DFT results

InAl2P3 in I-4m2 by PBEsol -> V/N 22.0 Å³/atom